DFT results

Calculations on Ca2Pd3Bi in R-3m, no. 166 with rev-vdW-DF2 yield a density of states N(E) averaged over approximately E_F ± 0.4 eV of 0.461 states/eV per atom. Calculations on Mo4Ni3 in Cmmm, no. 65 with r2SCAN+SOC yield a density of states N(E) averaged over approximately E_F ± 0.4 eV of 1.087 states/eV per atom. With HSEsol, we obtain for tin on the titanium site in NiAs-type titanium(II) sulfide (substituted fraction x = 1/18) a density of states N(E) averaged over approximately E_F ± 0.4 eV of 0.414 states/eV per atom. Calculations on iron on the nickel site in NiAgCu2 in P4/mmm, no. 123 (substituted fraction x = 1/8) with r2SCAN+rVV10 yield a density of states N(E) averaged over approximately E_F ± 0.4 eV of 0.561 states/eV per atom, a spin polarisation in the vicinity of the Fermi level of -26.15 %, a total magnetic moment per cell of 4.446 μB and a highest spin moment of any atom of 3.240 μB. Calculations on KTlAu2Te2 in P-3m1, no. 164 with DFT-r2SCAN yield a density of states N(E) averaged over approximately E_F ± 0.4 eV of 0.054 states/eV per atom. Calculations on a neutral gold interstitial in AuSn3 in C2, no. 5 (32-site supercell) with DFT-r2SCAN yield a density of states N(E) averaged over approximately E_F ± 0.4 eV of 0.395 states/eV per atom. Calculations on gold on the zinc site in CuZnRhO4 in Imma, no. 74 (substituted fraction x = 1/4) with DFT (LDA) yield a density of states N(E) averaged over approximately E_F ± 0.4 eV of 0.625 states/eV per atom. Calculations on Ba substituting for Sr in SrHg3 in P63/mmc (1 in 6) with DFT-PBEsol yield a density of states N(E) averaged over approximately E_F ± 0.4 eV of 0.530 states/eV per atom. With HSEsol, we obtain for Pt2NiTe6 in P-31m a density of states N(E) averaged over approximately E_F ± 0.4 eV of 0.309 states/eV per atom. With HISS, we obtain for magnesium on the indium site (site 3 of 5) in Ca3In12Sn in P4/mmm, no. 123 (substituted fraction x = 1/24) a density of states N(E) averaged over approximately E_F ± 0.4 eV of 0.395 states/eV per atom. With TM, we obtain for Co2NiCu3 in P3m1 a density of states N(E) averaged over approximately E_F ± 0.4 eV of 0.785 states/eV per atom, a spin polarisation in the vicinity of the Fermi level of -42.40 % and a highest spin moment of any atom of 1.736 μB. With HSE12, we obtain for PdNi7GeSi7 in Pm, no. 6 a density of states N(E) averaged over approximately E_F ± 0.4 eV of 0.193 states/eV per atom.